Simulation summary

| crystal | symmetry | system | method | result |
|---|---|---|---|---|
| Ru3Co (10-10) | P6_3/mmc, #194 | thickness t = 9.1 Å | vdW-DF-C09 | density of states within about 0.2 eV of the Fermi level 1.511 states/eV per atom; spin polarisation near the Fermi level -0.13 %; largest spin moment on one atom 0.866 μB |
| Zr3AlC2 MAX phase | - | Ta_Zr (3-fold site), 1 in every 24 substituted | HISS | density of states within about 0.4 eV of the Fermi level 0.202 states/eV per atom |
| TaPt2Se4STe | Cm, #8 | - | rev-vdW-DF2 | volume 22 Å³ per atom |
| ordered Hf0.75Ti0.25Te2 | R-3m, #166 | 2D sheet, 2 ML | rVV10 | work function 5.0 eV |